[r²SCAN] Mg2TiAu3 (space group P4/mmm, no. 123), (110)-oriented surface, 6.7 Å thin film: mean distance to the nearest neighbour = 2.759 Å, distance between the film's outermost nuclei = 4.775 Å, shortest distance between two atoms = 2.726 Å